crystal	system	method	remark	⁷⁵As isotropic hyperfine coupling constant a_iso [MHz]	axial component T of the As-75 hyperfine tensor (A∥ = a_iso + 2T) [MHz]
zinc-blende GaAs	substitutional oxygen impurity at the arsenic site complexed with a substitutional sulfur impurity at the arsenic site, charge +1, spin 1/2, about Cs symmetry, nucleus: As with 4 Ga at 2.45 to 2.46 Å, 6.23 Å from the atom with the most spin, mean of 2 alike	r2SCAN on HSE06 geometries	this charge is never the stable one; the isotropic part lacks core polarization; in a test radical the isotropic part was over 25% off the all-electron value	40.9	6.56